Simulation summary

[SiF3(OH)3]2− in water, octahedral, S = 0 | ωB97M-V/SMD//B3LYP-D4 with no outer waters | smallest Wiberg bond order among the Si–F bonds: 0.45 | max Wiberg BO for Si–F bonds: 0.47 | lowest Si–OH Wiberg bond index: 0.55 | maximum Si–OH Wiberg bond index: 0.57
aqueous [SiF3(OH)(H2O)], trigonal bipyramidal, singlet | ωB97M-V/SMD//B3LYP-D4 with no outer waters | smallest Wiberg bond order among the Si–F bonds: 0.58 | max Wiberg BO for Si–F bonds: 0.62 | Si–OH Wiberg bond index: 0.78 | Wiberg bond index between silicon and the aqua ligand: 0.30